Computed values

According to GGA-PBEsol, Pb substituting for In in InAl5Sb6 in P3m1 (1 in 4) (remark: doubtful: the moment doesn't fit the electron count, so bands are partly filled on this k-mesh) has a net magnetic moment of the simulation cell (spin only) of 0.556 μ_B and a largest single-site spin moment (m_max) of 0.066 μ_B.
According to AM05, a C atom occupying a Ga lattice site in Ga2S2Te in I4_1md, No. 109 (1 of 16 replaced) has a net magnetic moment of the simulation cell (spin only) of 1 μ_B and a largest single-site spin moment (m_max) of 0.361 μ_B.
According to r²SCAN, a Hf atom occupying a Lu lattice site in potassium lithium lutetium antimonide KLi2LuSb2 in P-3m1, No. 164 (1 of 4 replaced) has a net magnetic moment of the simulation cell (spin only) of 1 μ_B and a largest single-site spin moment (m_max) of 0.489 μ_B.
According to HSE, a Si atom occupying a P lattice site (site 2 of 2) in Al3P2As in P2_1, No. 4 (1 of 16 replaced) (remark: doubtful) has a net magnetic moment of the simulation cell (spin only) of 0.000 μ_B and a largest single-site spin moment (m_max) of 0.000 μ_B.
According to PBEsol+SOC, a neutral In monovacancy (site 4 of 7) in ordered In0.875Al0.125P0.875As0.125 in Pm, No. 6 (cell size N_atoms = 32) (remark: doubtful: the moment doesn't fit the electron count, so bands are partly filled on this k-mesh) has a net magnetic moment of the simulation cell (spin only) of 1.391 μ_B, a largest single-site spin moment (m_max) of 0.195 μ_B and a largest absolute orbital contribution to an atom's magnetic moment of 0.002 μ_B.
According to r2SCAN+D3(BJ), a neutral Al monovacancy (site 2 of 2) in low cordierite Mg2Al4Si5O18 (cell size N_atoms = 58) has a net magnetic moment of the simulation cell (spin only) of 3 μ_B and a largest single-site spin moment (m_max) of 0.721 μ_B.
According to r²SCAN, a neutral As monovacancy (next to 2 Al and 2 In) in ordered In0.75Al0.25As in Amm2, No. 38 (cell size N_atoms = 32) has a net magnetic moment of the simulation cell (spin only) of 1 μ_B and a largest single-site spin moment (m_max) of 0.120 μ_B.
According to r²SCAN, a neutral I monovacancy (next to 1 Bi, 8 I, 4 O and 4 Y) in YBiO2I2 in P4mm, No. 99 (cell size N_atoms = 24) (remark: doubtful: the moment doesn't fit the electron count, so bands are partly filled on this k-mesh) has a net magnetic moment of the simulation cell (spin only) of 0.778 μ_B and a largest single-site spin moment (m_max) of 0.021 μ_B.